First-principles data

crystal	space group	system	functional	ΔE_Stokes(Pb²⁺) [eV]
barium disilicate	Pmn21	ion: Pb2+	r2SCAN with spin-orbit coupling, ΔSCF	1.58